Computed values

r2SCAN+rVV10 predicts that a single Cu adatom on the Cu(110) surface has a nearest-neighbor Cu distance at the saddle point of the minimum-barrier hop of 2.29 Å, an adatom z coordinate at the saddle point of the easiest hop, with the clean surface's topmost atom at z = 0 of 1.07 Å, a Bader charge at the transition state of the lowest-barrier hop of 0.01 e and an adatom spin moment magnitude (Hirshfeld) at the lowest-barrier hopping saddle point of 0.00 Bohr magnetons.